DFT results

Compound & Symmetry & Method & Result \\
\hline
ScMgHf & P4/nmm & DFT (r2SCAN) & Hf-site field-gradient asymmetry parameter 0.00; magnitude of C_Q(Hf) 252 MHz; highest zero-field quadrupole resonance frequency of the Hf nuclei 54.0 MHz \\
V₁₂IrAl₃ & Pmmm, #47 & DFT (r2SCAN) & shortest V–V bond length 2.28 Å; d_NN(V–Ir) 2.63 Å; d_NN(V–Al) 2.64 Å \\
K3AgNp2O9 & P-3m1 & DFT (r2SCAN) & energy separation between the two highest valence bands 0.00 eV \\
TlLa₅Te₄ & I4/m, #87 & r²SCAN+rVV10 & band center ε_4f − E_F of occupied La states -2.03 eV; Te 5s orbital occupancy per atom 1.6; band center ε_5s − E_F of occupied Te states -12.12 eV; Te 5p orbital occupancy per atom 4.4; band center ε_5p − E_F of occupied Te states -3.86 eV \\
GdReB₄ & Pbam, #55 & DFT (r2SCAN) & slope of ln(magnetic moment) vs. ln(volume) 0.05; bulk modulus 233 GPa \\
Ca2LaNi6Zn9 & P6/mmm & DFT (r2SCAN) & bulk modulus B_0 98 GPa \\
C₁₃H₁₁BrN₂O & P1̄, #2 & hybrid DFT (HSE06) & calculated direct gap E_g^dir 3.65 eV; calculated band gap with SOC 3.53 eV \\
TlPu2O2 & I4/mmm & hybrid DFT (HSE06) & calculated E_gap 0.00 eV \\